Crystal; Symmetry; Case; Functional; Resistivity times mean free path, ρλ (along c) [10⁻¹⁶ Ω m²]
InSn; P4/nmm; 2 + 2 superlattice; DFT-PBE; 10.10
IrPd; P4/mmm; 1 + 1 superlattice; LDA (VWN); 4.652
tetragonal LaCa; P4/mmm; superlattice, 1/1 stacking; DFT-PBEsol; 16.45
hcp hafnium; P6_3/mmc; -; DFT (LDA); 11.67
rhombohedral AgLi; R-3m; superlattice, 1/1 stacking; DFT-PBEsol; 11.11
tetragonal AgAl; P4/mmm; superlattice, 1/1 stacking; DFT (LDA); 8.593